Calculated properties

crystal & system & theory & remark & quadrupole coupling C_Q of ¹⁷O [MHz] \\
\hline
non-crystalline In-Ga oxide of metal composition In:Ga = 1:2 & O atom (bonded to 2 In and 1 Ga; 3.20 Å from the defect) at interstitial H (charge +1; as a hydroxyl; nearest metals Ga at 2.2 Å, Ga at 2.4 Å, Ga at 2.7 Å, Ga at 2.7 Å and Ga at 2.8 Å) & LAK on r²SCAN geometries & such values missed their lab check; a learned potential made the glass; includes a lasting rearrangement of the glass & 4.63 \\